Calculated properties

hexagonal perovskite BaNiO3, uniaxial [0001] strain of -2% | HISS+SOC | calculated VBM–CBM gap 3.95 eV
Hg2PbSe4Zn (space group Pm, No. 6) | SCAN | calculated smallest direct gap 0.993 eV